Simulation summary

DFT-PBEsol gives a (1 1 2)-oriented surface of Ni2Si2Th (space group #139) (treated as non-magnetic) a vacuum work function of 4.12 eV.

DFT (r2SCAN) gives O5PbSr4 (space group #12) a net magnetization of 0.00 μB/atom.

r2SCANh predicts that AgLaO6Ti2 (space group #65) has a formation energy from the elements of -3.06 eV/atom.

hybrid DFT (HSE06) predicts that YTiRuO6 (space group C2/m) (remark: without LO-TO splitting) has a highest phonon wavenumber at q = 0 (without LO–TO splitting) of 730 1/cm.

r2SCAN0 predicts that CaHgO2 (space group #63) has a volume per atom of 20.7 Å3/atom.

DFT (r2SCAN) predicts that CO2Zr6 (space group #162) has a bulk modulus B of 166 GPa.

hybrid DFT (HSE06) gives Br2OTa (space group #12) a theoretical band-gap energy of 0.00 eV.

hybrid DFT (HSE06) gives GaTaN2 (space group R3m) a theoretical direct band gap of 1.71 eV, a density ρ of 10.55 g/cm³ and a decomposition energy (negative if stable) of 340 meV/atom.

DFT (r2SCAN) gives zinc tin antimonide (space group #155) a net magnetization of 0.00 μB/atom.

DFT (r2SCAN) gives ZrN (space group R-3m) a net magnetization of 0.00 μB/atom.

r2SCAN with the gap of HSE06, with independent particles predicts that CdGa2In7N9O (space group #26) has a k_film(193 nm) of 1.18 and a n_film(193 nm) of 2.24.

DFT (r2SCAN) gives BBa3N3 (space group #19) a density ρ of 5.14 g/cm³, a decomposition energy (negative if stable) of 31 meV/atom and a cohesion energy of 4.79 eV/atom.

hybrid DFT (HSE06) predicts that SnGe4Se5 (space group R3m) has a theoretical direct band gap of 0.56 eV.

DFT-PBEsol predicts that the (12-32) surface of Nd3Th4N7 (space group R3) has a surface energy of 1.16 J/m².

r2SCAN+U gives B4NiO7 (space group #40) a theoretical band-gap energy of 4.02 eV.

DFT (r2SCAN) gives AlBeO6ScTi (space group #33) a formation energy from the elements of -3.31 eV/atom.